Calculated properties

r²SCAN predicts that Mn→Al substitution (Mn in place of Al) at the Σ3 (112)[1-10] symmetric tilt GB in CsCl-structure RuAl (solute coverage of one atom per 0.87 nm²) (remark: not checked against measurements; the host has moments that may be an artifact) has a solute segregation energy to the energetically preferred site from a substitutional site in bulk RuAl (negative if bound) of -0.11 eV.